{"compound": "AuCu8Ni2", "system": "slab model of the (001) surface, slab thickness of about 11 Å, surface indexed in the ordered cell", "method": "PBEsol", "work function φ [eV]": 4.6}